HSE gives the (101) surface of Sc3Ir2Zn in P4/mmm (9.1 Å film) (remark: doubtful: it includes the strain energy of another functional's geometry) a surface energy of 2.15 J/m^2.

LDA predicts that the (001) surface plane of monoclinic Al3 Ga2 Zr1 in C2/c (11.7 Å thick) (remark: doubtful: it includes the strain energy of another functional's geometry) has a surface energy of 1.05 J/m^2.

optB88-vdW gives Hf6CN in P-31c an electronic DOS in a window of about ±0.4 eV centered on the Fermi energy of 0.748 states/eV per atom.

HSE gives a (001) film of TiCo (about 8 Å thick, with Ir for the outermost Co) an electronic DOS in a window of about ±0.2 eV centered on the Fermi energy of 0.353 states/eV per atom.

HSE gives cubic As1 Se3 Y4 in Pm3̄m an electronic DOS in a window of about ±0.4 eV centered on the Fermi energy of 0.396 states/eV per atom.

MACE-MPA-0 (machine-learned potential) predicts that the (110) surface plane of tetragonal La2 Sr1 in I4/mmm (13.2 Å thick) has a surface energy of 0.52 J/m^2.

r²SCAN predicts that trigonal Na3 P2 Sb1 Sr3 in P31m has a cell parameter a of 7.838 Å and a unit-cell edge length c of 4.624 Å.

GGA-PBEsol predicts that the (11-20) surface of FeIr2Pd in R-3m (4.0 Å film) has a nearest-neighbor distance averaged over all atoms of 2.504 Å, a film thickness t from the outermost nuclear positions of 2.773 Å and a min. internuclear distance of 2.320 Å.